Simulation summary

amorphous SiO2 with 4.1 F per nm², Cl atom (bonded to Si of the surface) of reacted BCl3 (split into BCl2 (on O) and Cl (on Si)), coverage 0.69 per nm²; r2SCAN+rVV10 (remark: one small patch, and a learned potential made the glass; the surface is metastable, as it has a lower form; other products may be lower); adsorbate–surface Cl–Si bond length: 2.03 Å; Δz above the uppermost heavy atom of the adsorbate-free surface: -1.7 Å